Crystal	Symmetry	System	Theory	Remark	Result
Si(100)-(2×1):H,OH with one of each on every dimer and all OH along the same edge of the row	-	F atom (in F4S, which has no bond to the surface; bonded to S; one of 2 alike) of reacted SF6 (split into F4S (with no bond to the surface) and 2 × F (on Si)), areal coverage of 0.85 per square nanometer	r²SCAN+rVV10	other products may be lower	d(F–S) 1.56 Å; height h above the top non-H atom of the adsorbate-free slab 2.5 Å
4H-SiC	P63mc	interstitial Ag	r²SCAN with HSE06 band edges	a lower state may be missing; less sure for a partly filled d or f shell; the host's gap may be too narrow	(+2/+1) charge transition level above the VBM 0.58 eV; (+2/+1) charge transition level below the CBM 2.55 eV
the reaction SiF2CH3* → SiFCH3* + F* on Si-terminated hexagonal MoSi2(10-11)	-	-	r²SCAN+rVV10//rev-vdW-DF2	the same calculation in rev-vdW-DF2 missed its lab check; no saddle was found on the path; the top lies below the separated reactants or products	activation energy along the proposed path, from the adsorbed reactant -0.01 eV
the gas-phase dissociative electron attachment e⁻ + Sn(iPr) → Sn + iPr⁻	-	-	B2GP-PLYP-D3(BJ)//ωB97X-D3(BJ)	not checked against measurements; an atom's spin-orbit lowering may be too small	thermodynamic threshold (T = 0 K) 2.23 eV